DFT results

Q: What does r²SCAN give for Pt2NiSn in P4/mmm?
A: The lowest optical phonon frequency at Γ (imaginary shown as negative) is 74.73 cm^-1.

Q: What does HSE06+BSE give for Sr2CaMgCl8 in Cmmm?
A: The lowest direct exciton binding energy is 1.030 eV and the refractive index at 589 nm including excitonic effects is 1.805.

Task: estimate the r²SCAN result for BaIrAlO6 in P-31m.
Answer: formation enthalpy -1.74 eV/atom

Q: What does PET-OMat-S (machine-learned potential) give for AgNiCuAl in Pmmm (remark: without LO-TO splitting)?
A: The maximum zone-center phonon frequency (no LO-TO splitting) is 272 cm^-1.